compound  symmetry  system  method  result
W2Nb2S5Te3  Cm  -  r2SCAN+D3(BJ)-ATM+SOC  density of states within about 0.4 eV of the Fermi energy 0.435 states/eV per atom
Zn2Cd2Se3Te  C2  Bi_Te center, sublattice concentration 1/4  PET-OMat-S (machine-learned potential)  substitution energy 1.9 eV
SnAlAu2Ba  Cmme  Ge_Sn center, sublattice concentration 1/6  DFT-HSE06  density of states within about 0.4 eV of the Fermi energy 0.385 states/eV per atom
Ru3IrCo3  P3m1  -  HSEsol  density of states within about 0.4 eV of the Fermi energy 0.534 states/eV per atom; DOS spin polarization near E_F -3.76 %; maximum site-projected spin moment 2.265 μB